Relaxed structures from a DFT study of the reaction C2H5* + H* → C2H6(g) (recombinative desorption) at two top atoms that face each other across a trough (In-C2H5 and N-H) on otherwise clean InN(10-10)

They can include metastable forms and reference structures, such as a clean host or a free molecule. Learned potentials proposed many of the starting structures, and made any amorphous part.

A slab (C2H22In48N48), relaxed in r2SCAN+rVV10 with the first 48 atoms held:
120
Lattice="14.1508 0 0 0 11.4112 0 0 0 25" pbc="T T F"
H 0 5.147 6
H 3.538 5.147 6
H 7.075 5.147 6
H 10.613 5.147 6
H 0 10.852 6
H 3.538 10.852 6
H 7.075 10.852 6
H 10.613 10.852 6
H 0 2.487 6.701
H 3.538 2.487 6.701
H 7.075 2.487 6.701
H 10.613 2.487 6.701
H 0 8.193 6.701
H 3.538 8.193 6.701
H 7.075 8.193 6.701
H 10.613 8.193 6.701
In 0 0 7.658
In 3.538 0 7.658
In 7.075 0 7.658
In 10.613 0 7.658
N 0 2.165 7.658
N 3.538 2.165 7.658
N 7.075 2.165 7.658
N 10.613 2.165 7.658
In 0 5.706 7.658
In 3.538 5.706 7.658
In 7.075 5.706 7.658
In 10.613 5.706 7.658
N 0 7.87 7.658
N 3.538 7.87 7.658
N 7.075 7.87 7.658
N 10.613 7.87 7.658
In 1.769 2.853 8.68
In 5.307 2.853 8.68
In 8.844 2.853 8.68
In 12.382 2.853 8.68
N 1.769 5.018 8.68
N 5.307 5.018 8.68
N 8.844 5.018 8.68
N 12.382 5.018 8.68
In 1.769 8.558 8.68
In 5.307 8.558 8.68
In 8.844 8.558 8.68
In 12.382 8.558 8.68
N 1.769 10.723 8.68
N 5.307 10.723 8.68
N 8.844 10.723 8.68
N 12.382 10.723 8.68
N 1.789 2.137 10.71
N 5.307 2.132 10.697
N 8.825 2.137 10.71
N 12.382 2.13 10.705
In 1.763 5.648 10.733
In 8.85 5.649 10.733
In 5.307 5.651 10.731
In 12.382 5.651 10.737
N 1.762 7.834 10.7
N 5.307 7.837 10.702
N 8.851 7.834 10.7
N 12.382 7.835 10.703
In 1.772 11.374 10.736
In 5.307 11.376 10.724
In 8.841 11.374 10.736
In 12.382 11.364 10.741
In 0.009 2.839 11.698
In 10.604 2.839 11.698
In 3.569 2.85 11.744
In 7.045 2.85 11.743
N 3.533 5.003 11.742
N 7.08 5.003 11.742
In 3.53 8.542 11.679
In 7.083 8.542 11.679
In 10.616 8.554 11.694
In 14.148 8.554 11.694
N 10.616 4.994 11.765
N 14.148 4.994 11.765
N 0.007 10.708 11.776
N 3.554 10.697 11.778
N 7.06 10.697 11.778
N 10.606 10.708 11.776
In 3.488 0.018 13.835
In 7.125 0.019 13.834
N 0 2.114 13.787
N 3.586 2.149 13.802
N 7.028 2.149 13.8
N 10.613 2.115 13.787
N 0 7.818 13.777
N 3.507 7.801 13.761
N 7.107 7.801 13.761
N 10.613 7.818 13.777
In 3.551 5.61 13.859
In 7.062 5.61 13.859
In 0.005 5.658 13.88
In 10.607 5.658 13.88
In 10.615 11.376 13.896
In 14.149 11.375 13.896
In 1.79 2.987 14.543
In 8.822 2.987 14.542
In 12.382 3.007 14.545
In 5.307 8.512 14.521
In 1.759 8.706 14.541
In 8.854 8.707 14.541
In 12.382 8.694 14.546
N 1.769 5.011 14.815
N 5.306 5.032 14.796
N 8.843 5.011 14.816
N 12.382 5.028 14.823
N 5.307 10.616 14.762
N 1.784 10.726 14.843
N 8.83 10.727 14.843
N 12.382 10.713 14.833
In 5.306 2.934 15.008
H 5.307 10.912 15.739
H 4.449 1.272 17.007
H 6.211 1.285 16.987
C 5.325 1.93 16.956
C 5.33 2.914 18.125
H 4.444 3.551 18.114
H 6.195 3.58 18.083
H 5.356 2.402 19.093
